Calculated properties

amorphous In-Ga-O with In:Ga = 3:1, 108 O atoms, pristine, quenched model 7
functional: r²SCAN with semicore states
remark: such values missed their lab check; a learned potential made the glass
mean absolute C_Q(¹⁷O) (all sites): 3.52 MHz
average magnitude of C_Q(¹⁷O) for the 46 O atoms bonded to 3 metals: 4.74 MHz
average magnitude of C_Q(¹⁷O) for the 61 O atoms bonded to 4 metals: 2.62 MHz